KRbHgTe [F-43m] by B3LYP => calculated smallest direct gap 2.800 eV, median energy of the optical transitions 4.022 eV
cubic Cs2NaAlF6 [Fm-3m], +2% biaxial strain parallel to (001) by DD-r²SCANH => calculated smallest direct gap 12.49 eV
CsPb2F5 [I4/mmm] by r²SCAN+rVV10+SOC => calculated smallest direct gap 3.594 eV
In2Al3PAs4 [I-4m2], P = 4 GPa by PBEsol+D3(BJ) => calculated smallest direct gap 1.077 eV
SnTiO3 [P21/m], biaxially strained by +2.4% in the (010) plane, cell otherwise fixed by DSH => calculated smallest direct gap 3.892 eV
Sr2GaO3H [I4mm] by DD-r²SCANH => calculated smallest direct gap 5.869 eV
InCl2Br [C2/m], +1.5% shear strain between [010] and [001] by rVV10 => calculated smallest direct gap 2.626 eV
Li3YP2 [P-3m1] by DFT-LDA => calculated smallest direct gap 1.060 eV
Pb3O4 [Pbam], +1.5% uniaxial strain along [010] by HSE => calculated smallest direct gap 2.608 eV
SnGeSi6 [Cm] by HSE => calculated smallest direct gap 1.097 eV
InAl2NP2 [I-4m2], uniaxially strained by -1.5% along [001] by HSE => calculated smallest direct gap 1.192 eV
C4O6 [P21/c], P = 8 GPa by r²SCAN+D3(BJ) => calculated smallest direct gap 3.980 eV